{"compound": "LuBiO3 (lutetium bismuth oxide)", "space_group": "R3c", "method": "DD-r2SCANH with spin-orbit coupling", "DD-r2SCANH minimum direct gap minus fundamental gap [eV]": 0.13}
{"compound": "Ba3CdTa2O9", "space_group": "P-3m1", "method": "DD-r2SCANH with spin-orbit coupling", "DD-r2SCANH minimum direct gap minus fundamental gap [eV]": 0.13}
{"compound": "NaSrZrSbO6", "space_group": "F-43m", "method": "DD-r2SCANH with spin-orbit coupling", "DD-r2SCANH minimum direct gap minus fundamental gap [eV]": 0.05}
{"compound": "B6As", "space_group": "R-3m", "method": "DD-r2SCANH with spin-orbit coupling", "DD-r2SCANH minimum direct gap minus fundamental gap [eV]": 0.16}
{"compound": "AlSb (aluminium antimonide)", "method": "DD-r2SCANH with spin-orbit coupling", "DD-r2SCANH minimum direct gap minus fundamental gap [eV]": 0.65}
{"compound": "CdZn4O5", "space_group": "I-4m2", "method": "DD-r2SCANH with spin-orbit coupling", "DD-r2SCANH minimum direct gap minus fundamental gap [eV]": 0.00}
{"compound": "AlGeTe3", "space_group": "P-31m", "method": "DD-r2SCANH with spin-orbit coupling", "DD-r2SCANH minimum direct gap minus fundamental gap [eV]": 0.09}
{"compound": "Cu2Al2Te3S", "space_group": "C2", "method": "DD-r2SCANH with spin-orbit coupling", "DD-r2SCANH minimum direct gap minus fundamental gap [eV]": 0.00}
{"compound": "Mg2PbSiP4", "space_group": "I-4", "method": "DD-r2SCANH with spin-orbit coupling", "DD-r2SCANH minimum direct gap minus fundamental gap [eV]": 0.48}
{"compound": "BaAg2SiS4", "space_group": "I222", "method": "DD-r2SCANH with spin-orbit coupling", "DD-r2SCANH minimum direct gap minus fundamental gap [eV]": 0.27}
{"compound": "Zn3WN4", "space_group": "Pmn21", "method": "DD-r2SCANH with spin-orbit coupling", "DD-r2SCANH minimum direct gap minus fundamental gap [eV]": 0.15}
{"compound": "pyrochlore yttrium digermanate", "method": "DD-r2SCANH with spin-orbit coupling", "DD-r2SCANH minimum direct gap minus fundamental gap [eV]": 0.09}
{"compound": "ordered Mg0.75Zn0.25O", "space_group": "I4/mmm", "method": "DD-r2SCANH with spin-orbit coupling", "DD-r2SCANH minimum direct gap minus fundamental gap [eV]": 1.08}
{"compound": "GaP (gallium monophosphide)", "method": "DD-r2SCANH with spin-orbit coupling", "DD-r2SCANH minimum direct gap minus fundamental gap [eV]": 0.58}
{"compound": "Zn3BeTe4", "space_group": "I-42m", "method": "DD-r2SCANH with spin-orbit coupling", "DD-r2SCANH minimum direct gap minus fundamental gap [eV]": 0.08}
{"compound": "chalcopyrite CuAlSe2", "space_group": "I-42d", "method": "DD-r2SCANH with spin-orbit coupling", "DD-r2SCANH minimum direct gap minus fundamental gap [eV]": 0.00}
{"compound": "Ag2CdSiSe2S2", "space_group": "C2", "method": "DD-r2SCANH with spin-orbit coupling", "DD-r2SCANH minimum direct gap minus fundamental gap [eV]": 0.12}
{"compound": "LiNbO3-type zinc tin trioxide", "space_group": "R3c", "method": "DD-r2SCANH with spin-orbit coupling", "DD-r2SCANH minimum direct gap minus fundamental gap [eV]": 0.00}
{"compound": "Ag3Pb2Cl7 (silver lead chloride)", "space_group": "Cmc2_1", "method": "DD-r2SCANH with spin-orbit coupling", "DD-r2SCANH minimum direct gap minus fundamental gap [eV]": 0.06}
{"compound": "Li2ZrTeO6", "space_group": "R3", "method": "DD-r2SCANH with spin-orbit coupling", "DD-r2SCANH minimum direct gap minus fundamental gap [eV]": 0.36}
{"compound": "CaAl12O19 (calcium hexaluminate)", "space_group": "P6_3/mmc", "method": "DD-r2SCANH", "DD-r2SCANH minimum direct gap minus fundamental gap [eV]": 0.00}
{"compound": "HgBeTe2", "space_group": "I-42d", "method": "DD-r2SCANH with spin-orbit coupling", "DD-r2SCANH minimum direct gap minus fundamental gap [eV]": 0.00}
{"compound": "CuMgInTe3 (copper magnesium indium telluride)", "space_group": "C222_1", "method": "DD-r2SCANH with spin-orbit coupling", "DD-r2SCANH minimum direct gap minus fundamental gap [eV]": 0.00}
{"compound": "LaNb7O12 (lanthanum niobium oxide)", "space_group": "P2_1/c", "method": "DD-r2SCANH with spin-orbit coupling", "DD-r2SCANH minimum direct gap minus fundamental gap [eV]": 0.00}